Computed values

Q: What does r2SCAN+rVV10 give for a free-standing Hf0.5Zr0.5O2 slab (parent phase: monoclinic P21/c, orientation: (010), cation layers: 6) (alternating Hf and Zr planes, 1 NH3 adsorbed per 27 Å² cell on each surface) (remark: not checked against measurements; sensitive to the arrangement of H)?
A: The cation interlayer relaxation Δd_1,2 vs. bulk (counted from the higher-E_vac surface) is -0.2 %, the cation interlayer relaxation Δd_2,3 vs. bulk (counted from the higher-E_vac surface) is 0.3 %, the cation interlayer relaxation Δd_3,4 vs. bulk (counted from the higher-E_vac surface) is -0.2 %, the cation interlayer relaxation Δd_4,5 vs. bulk (counted from the higher-E_vac surface) is 0.2 % and the cation interlayer relaxation Δd_5,6 vs. bulk (counted from the higher-E_vac surface) is -0.1 %.

Task: estimate the HSE06 on r2SCAN geometries result for an O atom (bonded to 1 In and 3 Zn; 3.60 Å from the defect) at interstitial H (charge -1; as H on metal; nearest metals Zn at 1.6 Å, In at 2.1 Å, In at 2.3 Å, Zn at 2.6 Å and Zn at 3.1 Å) in amorphous In-Zn oxide (In:Zn = 1:1) (remark: such values missed their lab check; a learned potential made the glass; usually not the lowest form at this charge; includes a lasting rearrangement of the glass).
Answer: NQCC C_Q for ¹⁷O -2.69 MHz

Task: estimate the r²SCAN result for the Σ11 (113) symmetrical tilt grain boundary with a [1-10] tilt axis in body-centered cubic iron (remark: not checked against measurements; r2SCAN probably overstates its magnetism).
Answer: ideal work of separation referenced to relaxed pristine surfaces 3.81 J m⁻²

Q: What does BEEF-vdW on rev-vdW-DF2 geometries give for an ordered monolayer of the silanetriol C11H26O4Si (O-H* + R-Si(OH)3 → O-Si(OH)2R* + H2O, R = 11-hydroxyundecyl) on β-Si3N4(0001) (6.0 OH/nm², 6.0 NH/nm²) (surface density 4 molecules per nm², 2 in each cell) (remark: not checked against measurements; the silanes aren't cross-linked)?
A: The ΔE_rxn per molecule (vs uncoated surface + gas, negative if favourable) is -0.89 eV.

Q: What does ωB97M-V/SMD//B3LYP-D4 give for the second intermediate in the aqueous cleavage of the Ge-Si bond of GeHF2-SiH3 (a cluster model of SiGe) by F⁻ (3 further explicit waters, etchant at 1 mol/L, associative path; at this point: adduct)?
A: The WBI of the Ge–Si bond to the leaving group is 0.90, the intrinsic atomic orbital (IAO) charge on the Ge center is 1.15 e, the IAO charge q(Si) of the leaving atom is 0.36 e and the Wiberg bond order of the new Ge–O bond is 0.24.

Task: estimate the ωB97M-V//r2SCAN+rVV10 result for HfCl4 adsorbed on Si(111), with one OH on each top Si atom (coverage 0.87 per nm², intact) (remark: not checked against measurements; an idealized termination).
Answer: adsorption energy (negative if bound) -1.23 eV

Task: estimate the ωB97X-D3(BJ) result for gaseous Ir(OAc)3⁺ (doublet, cation of: tris(acetato)iridium).
Answer: q_Hirshfeld(Ir) 0.66 e, Hirshfeld charge on each acetato ligand 0.11 e, Hirshfeld atomic spin population of iridium 0.83 and Hirshfeld spin population on each acetato ligand 0.06

Task: estimate the HSE06 result for a nitrogen interstitial (N_i) in InGaZnO4 (#10) (cation-ordered structure, total magnetic moment 0 μB for q = +3 and 1 μB for q = +2) (remark: an unsure charge correction).
Answer: (+3/+2) level relative to the valence band maximum 0.94 eV and (+3/+2) level's depth below the conduction band minimum 2.08 eV

Q: What does ωB97M-V//ωB97X-D3(BJ) give for dissociative electron capture by Co(CO)2(NO)(N2) in the gas phase giving Co(CO)2(N2) + NO⁻ (remark: not checked against measurements; spin-contaminated)?
A: The 0 K thermochemical threshold energy is 1.53 eV.

Q: What does r²SCAN give for a fluorine interstitial (F_i) in zinc-blende Si0.5Ge0.5 (alloy with ordered site occupancies, energetically preferred defect structure taken separately for each charge) (remark: not checked against measurements)?
A: The relaxation volume of the defect with charge -1, electron chemical potential at the VBM is 6.4 Å³, the Ω_rel for q = -1 with EF at the conduction-band minimum is 9.2 Å³, the biaxial strain coefficient of the formation energy ((001) plane, tensile strain positive) in charge state -1, Fermi energy at the valence-band maximum is -44 meV/%, the minimum ∂E_form/∂ε over orientations, uniaxial tension along [110] with lateral relaxation, charge state -1, Fermi level at Ev is -30 meV/% and the upper limit over orientations of the formation energy vs. tensile strain slope, uniaxial stress along [110], charge -1, Fermi energy at the valence band edge is -12 meV/%.

Task: estimate the r2SCAN+rVV10 with HSE06 band edges result for a substitutional calcium impurity at the tungsten site (Ca_W) in 2H-WS2 (#194) (best-case growth conditions for incorporation, μ_Ca = -4.95 eV and μ_W = -2.74 eV with the elemental standard states as zero) (remark: the defect may not keep this charge in a larger cell; not checked against measurements).
Answer: defect formation energy of the +1 charge state for EF at the valence band edge 5.17 eV

Task: estimate the r2SCAN+rVV10 result for zinc blende GaN with Ca on 16.7% of the cation sites and Si on 16.7% of the cation sites (stress-free, one quasi-random Ga32Ca8Si8N48 cell).
Answer: mean Bader charge on Ga atoms 1.63 e, mean Bader charge on Si atoms 3.12 e, mean Bader charge on Ca atoms 1.44 e and mean Bader charge on N atoms -1.84 e

Q: What does PBEsol ΔSCF on r2SCAN+rVV10 geometries give for an F atom (bonded to Mo; F-Mo 1.85 Å) of intact adsorbed MoF6 on bare NiAl(110) surface (areal coverage of 1.08 per square nanometer) (remark: not checked against measurements; partly dissociated, with a bond stretched by over 18%)?
A: The ΔEB(F 1s) relative to Mo-bonded F in MoF6 gas with the surface's pre-adsorption work function added is -4.30 eV.

Task: estimate the RPBE-D3//r2SCAN+rVV10 result for HF on a fluorinated bixbyite In2O3(111) slab with 3.4 F in bridging sites per nm² (coverage 0.56 per nm², reacted: split into F (on In) and H (on O), 1 F-H bond opened) (remark: not checked against measurements; other products may be lower).
Answer: adsorption energy of the reacted state relative to the gas-phase molecule (negative if exothermic) -0.69 eV

Task: estimate the scalar-relativistic Hartree-Fock result for a single gas-phase pair of neutral Zr and Pb atoms (CM-frame energies, classical scattering off the repulsive wall of the lowest electronic state found) (remark: not checked against measurements).
Answer: transport cross section at 100 eV 5.89 Å², transport cross section at 300 eV 3.68 Å², transport cross section at 1000 eV 2.08 Å² and transport cross section at 3000 eV 1.15 Å²

Q: What does HSE06 on r2SCAN geometries give for an In atom (neighbours O at 2.08, 2.10, 2.12 and 2.14 Å; nearest metal Ga at 2.99 Å; 1.84 Å from the defect) at an O vacancy holding one H (charge 0; as H on metal; the missing O was bonded to 3 In and 1 Zn; nearest metals Ga at 1.7 Å, In at 1.8 Å, In at 2.3 Å, Zn at 2.9 Å and In at 3.6 Å) in In-Ga-Zn oxide (amorphous, 2:1:1 metal atomic ratio) (remark: not checked against measurements; a learned potential made the glass; this method's Ga and In couplings were 30 to 70% too small in two measured radicals; the isotropic part lacks core polarization; this form is never the stable one in HSE06)?
A: The isotropic hyperfine constant A_iso of ¹¹⁵In is 578 MHz, the smallest-magnitude principal value of the ¹¹⁵In hyperfine tensor is 549 MHz, the second-strongest principal hyperfine coupling to the indium-115 nucleus is 553 MHz and the ¹¹⁵In A-tensor principal value (largest by absolute value) is 634 MHz.

Task: estimate the rev-vdW-DF2//r2SCAN+rVV10 result for the reaction F* + aniline → NHPh* + HF on fluorine-terminated TiN(111) with fluorine on every site that the next nitrogen layer would occupy (0.93 nm² supercell) (remark: r2SCAN+rVV10 missed its lab check on barriers).
Answer: surface reaction barrier starting from the adsorbed state 2.41 eV and transition-state energy referenced to the reactants at infinite separation 1.96 eV

Q: What does ωB97M-V//r2SCAN+rVV10 give for the etch reaction 1/2 Al2O3(s) + 3 HCl(g) + 2 CO(g) → AlCl3(CO)2(g) + 1.5 H2O(g) of bulk Al2O3 (R-3c) (remark: only r2SCAN+rVV10 has a lab check's verdict; the last uptake includes an O atom's return to its site)?
A: The overall reaction energy per atom removed is 0.90 eV.

Q: What does a collision-limit estimate on CCSD(T)//PBE0-D3(BJ) give for the gas-phase reaction GaHI2 → GaI2 + H (remark: not checked against measurements)?
A: The log10 of an upper bound on the high-pressure rate constant in s⁻¹ at 200 °C is -17.1, the log10 of an upper bound on the high-pressure rate constant in s⁻¹ at 300 °C is -11.2 and the log10 of an upper bound on the high-pressure rate constant in s⁻¹ at 400 °C is -7.1.

Task: estimate the PBEsol + Boltzmann transport with a constant relaxation time result for Co2Al9 (#14) (structure optimized with r2SCAN, axes chosen so that c > b > a) (remark: the same calculation in r2SCAN missed its lab check on Hall coefficients for a constant mean free path; so anisotropic that a polycrystal's value can lie far from the mean).
Answer: ordinary Hall effect (OHE) coefficient averaged over orientations at 295 K (weak field, negative for electrons) 2.09 ×10⁻¹⁰ m³/C

Q: What does r2SCAN+rVV10 with PBEsol's Born charges and ε∞ give for a (001) superlattice of rutile TiO2 and SnO2 (7 and 1 cation planes in turn, stress-free, space group Pmna, the ideal rutile cell's axes a ≤ b, single domain at 0 K and fixed strain) (remark: this method missed its lab check; undoped rutile TiO2 comes out much too soft)?
A: The lowest principal static dielectric constant is 197, the intermediate principal static relative permittivity is 206 and the max. principal static k-value is 207.

Task: estimate the ωB97M-V/SMD//B3LYP-D4 with 12 explicit outer waters result for [BF2(OH)(H2O)] = [BF2(OH)2]⁻ + H⁺ in aqueous solution (remark: this method missed its lab check; the method's mean absolute error on like measurements is 1.6 log units).
Answer: pKa (25 °C) 2.4 and ΔrG° at 25 °C 13.9 kJ/mol

Task: estimate the RPBE result for Pd at the Σ5 (210)[001] symmetric tilt grain boundary in fcc Cu (one solute atom per 0.86 nm²) (remark: only its sign in r2SCAN was checked against measurements).
Answer: ΔW_sep per solute atom (Rice-Wang), solute at the most stable site of either fracture surface, negative for embrittlement 0.20 eV

Task: estimate the PBEsol on rescaled r2SCAN geometries result for a free-standing (111) slab, 1.43 nm thick, of Au (#225) (number of atomic layers N = 6).
Answer: density of states at the Fermi level 0.304 states/(eV atom)

Q: What does CCSD(T)//ωB97X-D3(BJ) give for the SiI3 + I⁻ channel of DEA to gaseous SiI4 (remark: not checked against measurements)?
A: The 0 K thermochemical threshold energy is -0.21 eV.

Q: What does rev-vdW-DF2//r2SCAN+rVV10 give for the reaction [C2H3O2]* + Ru(tmm)(CO)3 → [C2H3O2]Ru(tmm)(CO)2* + CO (Ru(tmm)(CO)3 = tricarbonyl(trimethylenemethane)ruthenium) at a full inhibitor layer of acetic acid (bound by AcOH + OH* → C2H3O2* + H2O; 4.5 per nm²), less one molecule per cell, on hydroxylated (-111) surface of monoclinic ZrO2, with 4.5 bridging OH groups per nm² (1.33 nm² supercell) (remark: not checked against measurements)?
A: The energy change of reaction from isolated reactants to adsorbed products is 0.55 eV and the reaction energy to the fully separated products, referenced to the separated reactants is 1.10 eV.

Task: estimate the r2SCAN ΔSCF result for a defect pair of a substitutional aluminum impurity at the gallium site and the nitrogen self-interstitial (Al_Ga–N_i) in alpha-GaN (charge -1, atom: Ga with 4 N at 1.80 to 1.96 Å, 1.8 Å from the defect) (remark: such values missed their lab check, which had only other elements).
Answer: Ga 2p core-level binding energy shift from the defect-free crystal -0.86 eV, Ga 2p BE shift due to initial-state effects, relative to the perfect lattice -0.76 eV and final-state term of the Ga 2p CLS (referenced to the defect-free bulk) -0.10 eV

Q: What does r2SCAN ΔSCF on r2SCAN+rVV10 geometries give for a W atom (in F5W; bonded to 5 F, and to 2 Al of the surface) of reacted WF6 (split into F5W (on Al) and F (on Al)) on clean Al(111) (areal coverage of 0.91 per square nanometer) (remark: its lab check passed, but had no case like this; its calibration, in a metal, may not carry over; other products may be lower; less sure for a transition metal in a compound)?
A: The W 4f7/2 BE (vs. EF, one-point calibration to experiment) is 32.99 eV.

Task: estimate the optB88-vdW//r2SCAN+rVV10 result for the reaction [C4H9O3P]H* + HfCp(NMe2)3 → [C4H9O3P]Hf(C5H5)(NMe2)2* + HNMe2 (HfCp(NMe2)3 = (cyclopentadienyl)tris(dimethylamido)hafnium) at a full inhibitor layer of butylphosphonic acid (bound by BuPO3H2 → PC4H10O3* + ½ H2; 5.7 per nm²), less one molecule per cell, on clean Ru(0001) (1.57 nm² supercell) (remark: not checked against measurements; a spectator ligand has slipped on or left its metal; the reference layer relaxed to a lower form).
Answer: energy change of reaction from isolated reactants to adsorbed products 1.25 eV

Q: What does transition-state theory on CCSD(T)//PBE0-D3(BJ) give for the gas-phase reaction ZnCl(OiPr) → ZnCl(OH) + propene (remark: not checked against measurements)?
A: The common logarithm of the unimolecular rate coefficient in the high-pressure limit (s⁻¹), 200 °C is -14.1, the common logarithm of the unimolecular rate coefficient in the high-pressure limit (s⁻¹), 300 °C is -9.1 and the common logarithm of the unimolecular rate coefficient in the high-pressure limit (s⁻¹), 400 °C is -5.6.

Q: What does r²SCAN give for CaNi2Si (#194) (remark: not checked against measurements)?
A: The EPC constant λ is 0.338, the transport electron-phonon coupling constant λtr along a is 0.344, the transport electron-phonon coupling strength λtr for current along c is 0.314 and the ω_log is 19.6 meV.

Q: What does B3LYP-D4/C-PCM with no outer waters give for aqueous [VOCl(OH)(H2O)3]⁺ (distorted octahedral, singlet)?
A: The d(O–H) of the most positively charged hydrogen is 0.973 Å, the E_ZPE is 246.7 kJ/mol and the ligancy of V is 6.